Calculated properties

B3LYP-D4/C-PCM with no outer waters gives [Ti(C6H4O2)(H2O)4]⁺ in aqueous solution (octahedral, doublet, ligand bound by 2 phenolic O; ligand, in any protonation state: catecholate) a d(Ti–O_phenolic) of 1.963 Å, a shortest Ti–OH2 bond length of 2.115 Å and a d_max(Ti–OH2) of 2.143 Å.